B on Si's site near the interface of SiO2 on Si0.75Ge0.25(001) strained to Si, within a-SiO$_2$, 1.1 Å beyond interface 1, first shell of 4 O
functional: r²SCAN
remark: one site in one model; shallow levels aren't counted
charge state with the lowest formation energy at every Fermi level in the Si$_{0.75}$Ge$_{0.25}$ gap: -1 e

monoclinic hafnium oxide [P2$_1$/c], substitutional Mg impurity at the Hf site paired with a substitutional C impurity at the O site (Mg$_{\mathrm{Hf}}$–C$_{\mathrm{O}}$), charge +1, spin 1/2, on the O site with 3 Hf at a mean 2.08 Å, about C1 symmetry, nucleus: O with 1 C at 1.43 Å, 2 Hf at 2.19 to 2.21 Å and 1 Mg at 2.46 Å, 1.43 Å from the atom with the most spin
functional: HSE
p-projected spin magnetization within the atom's PAW sphere: 0.069 electrons